{"compound": "fct PtCo", "system": "+2.4% strain along [110], no Poisson relaxation", "method": "MACE-MPA-0 (machine-learned potential)", "remark": "without LO-TO splitting", "highest phonon wavenumber at q = 0 (without LO–TO splitting) [cm⁻¹]": 175}